Computed values

With r2SCAN + Landauer transport, we obtain for the fcc Ir Σ5(001) twist GB with W solute (substituting for Ir, 1.35 solute atoms per nm²) (remark: this method missed its lab check on pure metals' clean boundaries; may not be converged) an increase in resistance-area product over the clean boundary of 0.061 fΩ m², a specific resistance of 0.665 fΩ m², a mean reflection coefficient for electrons of 57.4 % and a Landauer G/A of 0.8634 ×10¹⁵ S/m².
With PBEsol + Landauer transport, we obtain for Si substituting for Cu at the Σ5 (310)[001] symmetric tilt grain boundary in θ-CuAl2 (2.2 solute atoms per nm²) (remark: the same calculation in r2SCAN missed its lab check on pure metals' clean boundaries; may include another fault beside the boundary; the solute hardly binds there; the solute's site lies off the boundary plane; may not be converged) an increase in resistance-area product over the clean boundary of 0.123 fΩ m², a specific resistance of 0.570 fΩ m², a mean reflection coefficient for electrons of 35.3 % and a Landauer G/A of 0.6190 ×10¹⁵ S/m².
With LAK + Landauer transport, we obtain for Al on the Ni site at the (111) twin boundary in MnP-type NiSi (2.63 solute atoms per nm²) (remark: the same calculation in r2SCAN missed its lab check on pure metals' clean boundaries; the solute changed the boundary's structure; may not be converged) an increase in resistance-area product over the clean boundary of -0.27 fΩ m², a specific resistance of 1.36 fΩ m², a mean reflection coefficient for electrons of 45.2 % and a Landauer G/A of 0.3330 ×10¹⁵ S/m².
Calculations on substitutional Cu on the Ru site at the Σ5(210)[001] symmetric tilt grain boundary of CsCl-type RuAl (2.51 solute atoms per nm²) with PBEsol + Landauer transport (remark: the same calculation in r2SCAN missed its lab check on pure metals' clean boundaries; the solute hardly binds there; the solute's site lies off the boundary plane; may not be converged) yield an increase in resistance-area product over the clean boundary of 0.070 fΩ m², a specific resistance of 1.77 fΩ m², a mean reflection coefficient for electrons of 70.3 % and a Landauer G/A of 0.3982 ×10¹⁵ S/m².